First-principles data

## Sr2AuP (space group Fm-3m)
DFT-PBEsol results
remark: doubtful
static relative permittivity: 42.9